Computed values

When a neutral native N interstitial in AlB2N3 (#6) (supercell of 48 atoms) is calculated with r2SCAN, the maximum host-atom displacement Δr_max is 0.490 Å.
We ran r2SCAN on a (010)-oriented surface of Pd3CuGa2 (#72) (thickness t = 13.1 Å) and found that its calculated bandgap energy is 0.00 eV.
We ran r2SCAN-L on a neutral Ge-site vacancy in CuGeAsTe (#160) (supercell of 28 atoms) and found that its density of states N(E) averaged over approximately EF ± 0.4 eV is 0.379 states/eV per atom.
When Ge on the Ga site (site 4 of 6) in Ga3P2As (#156) (1/18 substitution) is calculated with LDA (remark: doubtful), the total spin magnetic moment of the cell is 0.215 Bohr magnetons and the maximum site-projected spin moment is 0.024 Bohr magnetons.